Calculated properties

At the r2SCAN level, the ScNiCu (100) surface (space group Cmcm) (7.9 Å thick layer) shows an electron work function of 4.0 eV.
According to optPBE-vdW, a (0001) film of Y4Ru2Ag (about 8 Å thick (on the ordered crystal's own axes), with La for the outermost Y) has an electron work function of 2.5 eV.
At the HISS level, the CaYSeS (11-20) surface (space group R3m) (4.0 Å thick layer) shows an electron work function of 2.6 eV.
According to TM, the Mg2Ir2Si (100) surface (space group P4/mbm) (9.1 Å thick layer) has an electron work function of 4.0 eV.